r2SCAN ΔSCF gives an In atom (with a share of the trapped electrons; neighbours O at 2.14, 2.23 and 2.24 Å; nearest metal In at 2.93 Å; 2.0 Å from the defect) at an O vacancy with one H 3.7 Å away (charge -1; as H on metal; the missing O was bonded to 1 In and 2 Ga; the metals nearest to the vacant site are In at 1.5 Å, In at 2.0 Å, In at 2.4 Å, In at 3.3 Å and Ga at 3.3 Å) in amorphous In-Ga oxide (In:Ga = 1:1) (remark: not checked against measurements; a learned potential made the glass; it may ionize in a larger cell; metals trap two of the electrons, and in HSE06 such forms are almost never as stable as charge +1; without the cell's charged background, about 0.2 eV higher per unit of positive charge) a ΔE_B(In 3d) with respect to the pristine-film In average of -0.67 eV.
HSE06 ΔSCF on r2SCAN geometries gives an In atom (neighbours O at 2.10, 2.18, 2.23, 2.27 and 2.37 Å; H at 1.74 Å; nearest metal Zn at 3.14 Å; 1.74 Å from the defect) at interstitial H (charge -1; as H on metal; nearest metals In at 1.7 Å, In at 1.8 Å, In at 2.7 Å, Zn at 3.4 Å and Zn at 3.6 Å) in amorphous In-Zn oxide (In:Zn = 5:1) (remark: not checked against measurements; a learned potential made the glass; usually not the lowest form at this charge; without the cell's charged background, about 0.2 eV higher per unit of positive charge) a ΔE_B(In 3d) with respect to the pristine-film In average of 0.05 eV.
HSE06 ΔSCF on r2SCAN geometries gives an In atom (with a share of the trapped electrons; neighbours O at 2.15, 2.15, 2.20, 2.28 and 2.33 Å; nearest metal In at 2.96 Å; 3.13 Å from the defect) at interstitial H (charge -1; as a hydroxyl; nearest metals Ga at 2.4 Å, In at 2.6 Å, In at 2.7 Å, In at 2.8 Å and In at 2.9 Å) in amorphous In-Ga-O with In:Ga = 3:1 (remark: not checked against measurements; a learned potential made the glass; metals trap two of the electrons, and in HSE06 such forms are almost never as stable as charge +1; includes a lasting rearrangement of the glass; without the cell's charged background, about 0.2 eV higher per unit of positive charge) a ΔE_B(In 3d) with respect to the pristine-film In average of -0.56 eV.
HSE06 ΔSCF on r2SCAN geometries predicts that a metal with a share of the trapped electrons at an O vacancy (charge 0) in amorphous In-Zn-O with In:Zn = 2:1 (remark: not checked against measurements; a learned potential made the glass; some sites may ionize in a larger cell; some sites aren't minima in HSE06; some sites include a lasting rearrangement of the glass) has a mean In 3d core-level binding-energy shift over the 3 sites bonded to 5 O (relative to the In mean in the defect-free film) of -0.46 eV.